Simulation summary

1. amorphous InGaZnO4 of low density (4.75 g/cm³), O atom (bonded to 1 In and 3 Zn; 3.09 Å from the defect) at an O vacancy (charge 0; the missing O was bonded to 1 Ga and 2 Zn; nearest metals Ga at 1.5 Å, Zn at 1.7 Å, Zn at 2.8 Å, In at 3.1 Å and Ga at 3.6 Å): LAK on r²SCAN geometries (remark: such values missed their lab check; a learned potential made the glass) electric quadrupole coupling constant C_Q of the O-17 nucleus -1.99 MHz